Computed values

monoclinic Tl₂CoCl₄ in P2₁/m, monoclinic by r²SCAN+U+rVV10 → magnetic moment 0.00 μB per atom
orthorhombic MnPS in Pmn2₁, orthorhombic by DFT (r2SCAN) → magnetic moment 0.00 μB per atom